{"compound": "ordered Ta0.5Nb1.5CS2", "system": "isolated sheet", "method": "MACE-MPA-0 (machine-learned potential)", "energy of mixing from Nb2CS2 and Ta2CS2 as such sheets [meV/atom]": -5.950}